Simulation summary

[HSE06-D3(BJ) on r2SCAN+rVV10 geometries] bilayer van der Waals heterostructure of SnS2 on GaSe in the antiparallel AbbA AcB configuration, stacking listed bottom to top, anions in uppercase, layers strained to a common in-plane lattice constant (remark: not checked against measurements; sensitive to the layer spacing, which this method didn't relax): energy relative to AbbA BaC stacking = 108.89 meV per unit cell
[rev-vdW-DF2] antiparallel bilayer of CdI2-type PbCl2 on InSe midway between AbbA BaC and AbbA CbA stacking, stacking listed bottom to top, anions in uppercase, layers strained to a common in-plane lattice constant (remark: not checked against measurements; sensitive to the choice of valence shells): energy relative to AbbA BaC stacking = 17.66 meV per unit cell, interlayer spacing between the facing atomic planes = 3.103 Å
[r2SCAN+rVV10] PtS2 (top)/GaS (bottom) bilayer with antiparallel alignment and AbbA CbA stacking, stacking listed bottom to top, anions in uppercase, layers strained to a common in-plane lattice constant (remark: not checked against measurements): energy relative to AbbA BaC stacking = -1.18 meV per unit cell, interlayer spacing between the facing atomic planes = 3.041 Å, electrostatic potential step (vacuum above minus below) = -183.7 mV, interlayer shear mode of rigid layers = 17.8 cm-1, interlayer breathing mode of rigid layers = 27.3 cm-1, electron transfer from the lower layer to the upper = 5.30 ×10¹² cm⁻²